First-principles data

At the DFT (PBEsol) level, C<sub>2</sub>Co<sub>2</sub>Cr<sub>3</sub>FeY<sub>2</sub> (space group #69) (remark: not the ground state) shows a mean Cr–neighbor distance (2 nearest neighbors) of 2.000 Å.